Computed values

## CsCdHgGaSe4 [No. 5]
HSE06 hybrid DFT results
remark: doubtful: it includes the strain energy of another functional's geometry
mixing energy relative to CsHg2GaSe4 and CsCd2GaSe4 in the I222 structure: 9.752 meV per atom